{"formula": "WSiC2", "sg": "R3m", "case": "Sb substituting for W (site 2 of 4), 25% Sb", "xc": "LAK", "density of states within about 0.4 eV of the Fermi level [states/eV per atom]": 0.338}
{"formula": "GeO3Zn", "sg": "Pnma", "xc": "MACE-MPA-0 (machine-learned potential)", "shear modulus (Hill average) [GPa]": 98.34, "Young's modulus (Hill average) [GPa]": 251.8, "Poisson's ratio (Hill average)": 0.281, "longitudinal speed of sound in a polycrystal [km/s]": 7.113, "transverse speed of sound in a polycrystal [km/s]": 3.929, "elastic Debye temperature [K]": 611.2}